DFT results

Ga$_{2}$Ni$_{6}$Y$_{3}$ (No. 229) by DFT-r2SCAN -> 4p orbital population per Ga atom (occupied states) 2.5, centre of gravity of the occupied Ga 4p states with respect to the Fermi energy -3.25 eV
Ba$_{2}$F$_{11}$Ti$_{2}$ (No. 154) by r2SCAN+U -> volume 15 Å³ per atom
C14H11ClF3N (P-1) by r2SCAN+rVV10 -> calculated VBM–CBM gap 2.2 eV
Ba$_{2}$In (No. 62) by DFT-r2SCAN -> orbital-resolved DOS at E$_{F}$ for Ba 5d (eV⁻¹ per Ba atom) 0.84, orbital-resolved DOS at E$_{F}$ for In 5s (eV⁻¹ per In atom) 0.025, orbital-resolved DOS at E$_{F}$ for In 5p (eV⁻¹ per In atom) 1.84
As$_{2}$SSc$_{5}$ (No. 62) by DFT-r2SCAN -> main component V$_{zz}$ of the EFG tensor at As -4.28 ×10²¹ V/m², EFG asymmetry (As) 0.64, absolute value of the nuclear quadrupole coupling constant of arsenic 32.2 MHz, highest nuclear quadrupole resonance frequency of arsenic 17.2 MHz, main component V$_{zz}$ of the EFG tensor at S 2.51 ×10²¹ V/m², EFG asymmetry (S) 0.50
Ca$_{3}$La$_{2}$O$_{14}$Sb$_{3}$ (No. 12) by DFT-r2SCAN (remark: metallic, and in good metals electrons carry most of the heat) -> bulk modulus divided by modulus of rigidity 1.79, longitudinal sound velocity 6.72 km/s, sound velocity v$_{T}$ (shear mode) 3.80 km/s, average sound velocity 4.23 km/s, Debye temperature (Θ$_{D}$) 526 K, minimum lattice thermal conductivity 1.4 W/mK
Pd2SbO6 (P42/mnm) by DFT-r2SCAN -> L* 55, redness (a*) 0.00, CIELAB b* -12, C* (CIELAB color) 12
Ag$_{2}$CaMg (No. 123) by DFT-r2SCAN -> ρλ figure of merit along the worst transport axis 12.3 ×10⁻¹⁶ Ω m²